Q: What does PET-OMat-S (machine-learned potential) give for selenium substituting for phosphorus (Se_P) in BaIrP in P213, cubic (1 in 8)?
A: The substitution energy is 0.32 eV.

Q: What does PBEsol give for chromium substituting for silicon (Cr_Si) (9-fold site) in Nb5Si3 in Fmmm, orthorhombic (1 in 12)?
A: The substitution energy is 3.52 eV.

Task: estimate the mBEEF result for tungsten substituting for zirconium (W_Zr) in Zr2RhPt3Si4 in P-4m2, tetragonal (1 in 8) (remark: doubtful: it includes the strain energy of another functional's geometry).
Answer: substitution energy 4.39 eV

Task: estimate the r2SCAN result for gallium substituting for zinc (Ga_Zn) (site 3 of 3) in Sr5Zn6 in C2/m, monoclinic (1 in 18).
Answer: substitution energy -0.48 eV

Task: estimate the PBEsol result for arsenic substituting for phosphorus (As_P) in PdP3 in Im-3, cubic (1 in 24).
Answer: substitution energy 0.33 eV

Task: estimate the r2SCAN result for Ni substituting for Cu (next to 4 Cr and 8 Pt) in CrPt4Cu3 in C2/m (1 in 12) (remark: doubtful).
Answer: substitution energy 0.08 eV

Q: What does r2SCAN give for tin substituting for arsenic (Sn_As) (site 2 of 2) in In7P3As4 in R3, rhombohedral (1 in 8) (remark: doubtful)?
A: The substitution energy is 1.78 eV.

Task: estimate the r2SCAN+D3(BJ)-ATM result for bromine substituting for oxygen (Br_O) (next to 2 Al and 1 V) in AlVO4 in Pnc2, orthorhombic (1 in 16) (remark: doubtful: it includes the strain energy of another functional's geometry).
Answer: substitution energy 4.49 eV

Task: estimate the PBEsol result for antimony substituting for arsenic (Sb_As) in CeNiAs in P-6m2, hexagonal (1 in 8).
Answer: substitution energy 0.98 eV

Task: estimate the LDA result for S substituting for Se in BeSe in P-3m1 (1 in 18) (remark: doubtful: it includes the strain energy of another functional's geometry).
Answer: substitution energy -0.66 eV

Q: What does r2SCAN+rVV10 give for cobalt substituting for iron (Co_Fe) (site 2 of 2) in Fe2TlSnO6 in R3, rhombohedral (1 in 8) (remark: doubtful: it includes the strain energy of another functional's geometry)?
A: The substitution energy is 0.49 eV.

Q: What does r2SCAN+D4 give for nitrogen substituting for phosphorus (N_P) in Ga4PAs3 in P-4m2, tetragonal (1 in 4)?
A: The substitution energy is 1.27 eV.